Simulation summary

F_O in a-InGaZnO₄, O site originally coordinated by Ga (1.83 Å) and three In (2.11, 2.18, 2.27 Å), E_F at the CBM, referenced to ½F₂ and ½O₂; HSE06 (remark: a learned potential made the glass; not checked against measurements; one site in one model); formation energy (charge +1) -0.62 eV
surface dissociation step CH₃CC* + * → CH₂CC* + H* on Al/Rh-terminated RhAl(110); optB88-vdW//rev-vdW-DF2 (remark: not checked against measurements); reaction energy (each species adsorbed separately) 0.57 eV
the reaction CCHCHCCHC* → CCHCHC* + CHC* on Si-terminated C49-TiSi2(021) (axes a < c < b); rev-vdW-DF2 (remark: this method missed its lab check); activation barrier from the adsorbed reactant 1.13 eV
the gas-phase dissociation HCOF⁺ → FCO⁺ + H; ωB97M-V//ωB97X-D3(BJ) (remark: not checked against measurements); dissociation energy at 0 K 1.42 eV
molybdenum disilicide [#139], aluminum impurity atoms dissolved, Δμ_i ≤ 0 and vacancy E_f ≥ 0 as the only bounds on the rich limits, no limits from other compounds; r²SCAN (remark: this method missed its lab check; may not be converged with the cell's size; this route is in doubt); equilibrium activation energy of diffusion by Si vacancies, from its most stable site (Mo-rich) 2.48 eV; equilibrium activation energy of diffusion by Si vacancies, from its most stable site (Si-rich) 3.19 eV
Si-N cleavage by F⁻(aq) + NH₄⁺(aq) in Si(NH₂)₃-N(SiH₃)₂ (SiN cluster model), with 3 extra water molecules treated explicitly, 1 mol L⁻¹ preassembled etchant, via an associative pathway; PBE0-D3(BJ)/SMD//B3LYP-D4 (remark: this method missed its lab check; probably overstates the barrier, as another protonated group would leave first; ωB97M-V's Si-N barriers are far below those from measured etch rates); Gibbs energy barrier at 25 °C (largest rise from the reactants or any minimum reached first) 68.4 kJ/mol; log10 of the Eyring rate per bond in s⁻¹ (25 °C, 1 mol/L of preassociated etchant) 0.8
AlN(0001) with 0.75 ML NH₂ and 0.25 ML NH₃ on the top-layer Al sites, etch step *Al + *NH2 + HCl(g) → *Al-Cl + NH3(g) (HCl turning NH2 into NH3), in-plane cell area of 1.00 nm²; r2SCAN+rVV10 (remark: other bonds change too; the polar slab has an unscreened field); length of the new Al-Cl bond in the product 2.20 Å
amorphous indium gallium oxide with an atomic In:Ga ratio of 1:2, 14 non-hydroxyl O atoms (those within 4 Å of the defect) at interstitial H (charge -1; as a hydroxyl; nearest metals In at 2.6 Å, In at 2.7 Å, Ga at 2.9 Å, Ga at 3.0 Å and Ga at 3.2 Å); r²SCAN (remark: not checked against measurements; a learned potential made the glass; metals trap two of the electrons, and in HSE06 such forms are almost never as stable as charge +1; includes a lasting rearrangement of the glass; without the cell's charged background, about 0.2 eV higher per unit of positive charge); mean initial-state O 1s binding-energy shift (relative to the same atoms without the defect) -0.04 eV
Al(C₂H₅)₂(acac) adsorbed on Al/Co-terminated CoAl(110), acac: acetylacetonate; rev-vdW-DF2 (remark: the program warned about an electronic state); shortest bond from adsorbate H to surface Co 1.77 Å; shortest bond from adsorbate C to surface Co 2.01 Å; shortest bond from adsorbate C to surface Al 2.49 Å; shortest bond from adsorbate O to surface Al 1.90 Å; Al-C bond length within the adsorbate 1.97 Å; longest C-C bond length within the adsorbate 1.54 Å
4H-silicon carbide [#186], P(C)-V(Si), h site of Si, k site of C, net magnetization 0 μB in the -1 charge state and 1 μB in the -2 charge state, -2 charge state in a metastable structure; HISS (remark: the same atoms are lower as another defect; a lower electronic state was found; other motions may carry the capture; such barriers missed their lab check, and real ones can be far lower); Marcus capture barrier (hole capture at charge -2) 0.80 eV
surface-fluorinated β-Ga₂O₃(010), 11.6 F nm⁻², reaction Ga* + 3 F* + 2 N2H4(g) → Ga vacancy + GaF3(N2H4)2(g) at a top Ga atom (originally bonded to 3 F and 2 O), cell area 1.37 nm²; RPBE//r2SCAN+rVV10 (remark: not checked against measurements; the surface is metastable, as it has a lower form); overall reaction energy per atom removed 0.29 eV
Si(100)-(2×1), with one Cl on each dimer atom, etch step (*Ge)(*Si)SiCl2 + HCl(g) → (*Si)SiCl3 + *GeH (HCl breaking the Si-Ge back bond; once the site has reacted with 1 Cl2; Ge in place of one of the site's Si neighbours), 1.18 nm² cell; transition-state theory on HSE06-D3(BJ)//r2SCAN+rVV10 with a CCSD(T) cluster correction (remark: r2SCAN+rVV10 missed its lab check on barriers; includes the strain of a crowded layer); log10 of the rate of crossing the barrier in s⁻¹ (from the gas at 1 Torr, per free site, 25 °C) -24.3; log10 of the rate of crossing the barrier in s⁻¹ (from the gas at 1 Torr, per free site, 250 °C) -12.7; log10 of the rate of crossing the barrier in s⁻¹ (from the gas at 1 Torr, per free site, 600 °C) -6.4; log10 of the rate constant of crossing the barrier in s⁻¹ (from the adsorbed state, 25 °C) -17.5
O-vacancy defect near the interface of an amorphous ZrO₂ film on amorphous SiO₂, 0.3 Å into the amorphous ZrO2 from interface 1, total charge +2, reaction: H in the O vacancy + H on a nearby anion → the vacancy + H2; HISS (remark: one path at one site in one model; the reactants have a lower arrangement; not checked against measurements); forward barrier 1.97 eV; reaction energy (final less initial state) 0.23 eV
SiO₂ (amorphous, Si-CH₃ coverage 4.1 nm⁻²), surface Si atom (bonded to 4 O; 2.2 Å below the adsorbate-free surface's top heavy atom) beside reacted acetylacetone (enol) (turned into C6H11O2 (with CH3 from the slab, on Si)), θ = 0.69 nm⁻²; HSE06 ΔSCF on r2SCAN+rVV10 geometries (remark: its lab check passed, but had no case like this; one small patch, and a learned potential made the glass; other products may be lower); core-level Si 2p3/2 binding energy (from the vacuum level of the adsorbate-free surface, calibrated to one measured line) 107.95 eV; core-level Si 2p3/2 binding-energy shift (relative to the substrate's own line) -0.15 eV
freestanding (110)-oriented monoclinic Hf₀.₅Zr₀.₅O₂ (P21/c) thin film with a thickness of 8 cation layers, alternating planes of hafnium and zirconium, uptake of 1 H₂O per 38 Å² cell on each face; r2SCAN+rVV10 (remark: not checked against measurements; sensitive to the arrangement of H); mean cation Bader charge in cation layer 1 (counted from the face with the higher vacuum level) 2.62 e; mean cation Bader charge in cation layer 2 (counted from the face with the higher vacuum level) 2.66 e; mean cation Bader charge in cation layer 3 (counted from the face with the higher vacuum level) 2.66 e; mean cation Bader charge in cation layer 4 (counted from the face with the higher vacuum level) 2.66 e; mean cation Bader charge in cation layer 5 (counted from the face with the higher vacuum level) 2.66 e; mean cation Bader charge in cation layer 6 (counted from the face with the higher vacuum level) 2.66 e
added fluorine atom in amorphous TiSi, averaged over the simulated samples; r2SCAN on a learned potential's geometries (remark: a learned potential made the glass); mean hop length along the easiest endless path 1.6 Å